Simulation summary

[r²SCAN] TaOsK2O6 [P6_3/mmc, hexagonal]: density ρ = 7.03 g cm⁻³, energy above the convex hull of competing phases = 17 meV per atom, atomisation energy per atom = 5.67 eV/atom
[G0W0@r2SCAN] BeLiRbF4 [P6_3, hexagonal]: offset of the lowest direct bandgap above the fundamental bandgap in one-shot GW before excitonic corrections = 0.05 eV
[r²SCAN] Zr5OsSb3 [P63/mcm]: density ρ = 8.68 g cm⁻³, energy above the convex hull of competing phases = 61 meV per atom, atomisation energy per atom = 5.61 eV/atom, DOS at the Fermi level = 0.82 per eV per atom
[GW (G0W0@r2SCAN)] BPO4 [Pc]: computed band-gap energy = 10.92 eV
[r²SCAN] YLaF6 [Pmn2_1, orthorhombic]: density ρ = 5.39 g cm⁻³, energy above the convex hull of competing phases = 22 meV per atom, atomisation energy per atom = 6.14 eV/atom
[r2SCAN+U] MnNiK2Cl6 [P4/m, tetragonal]: volume per atom = 23.6 A^3/atom
[r²SCAN] TmCo3B2 [P6/mmm]: E_f = -0.46 eV/atom
[r²SCAN] AuTh6Ge2 [I4/mcm, tetragonal]: E_f = -0.54 eV/atom